Simulation summary

Compound & Symmetry & Theory & Result \\
\hline
orthorhombic scandium gold tin nitride (Sc$_{4}$AuSnN) & #63 & r²SCAN & imaginary part of the interband dielectric function at 3 eV 11; imaginary part of the interband dielectric function at 5 eV 7.8 \\
orthorhombic SrMg$_{5}$Zn$_{3}$ intermetallic & #63 & r²SCAN & imaginary part of the interband dielectric function at 0.5 eV 137; imaginary part of the interband dielectric function at 0.75 eV 70; imaginary part of the interband dielectric function at 1 eV 39; imaginary part of the interband dielectric function at 1.25 eV 28; imaginary part of the interband dielectric function at 1.5 eV 25; imaginary part of the interband dielectric function at 2 eV 16 \\
TmBe13 & Fm-3c & r²SCAN & imaginary part of the interband dielectric function at 3 eV 14; imaginary part of the interband dielectric function at 5 eV 12 \\
orthorhombic Sr$_{3}$Ag$_{3}$Au$_{8}$ intermetallic & #71 & r²SCAN & imaginary part of the interband dielectric function at 0.5 eV 48; imaginary part of the interband dielectric function at 0.75 eV 46; imaginary part of the interband dielectric function at 1 eV 35; imaginary part of the interband dielectric function at 1.25 eV 26; imaginary part of the interband dielectric function at 1.5 eV 22; imaginary part of the interband dielectric function at 2 eV 11 \\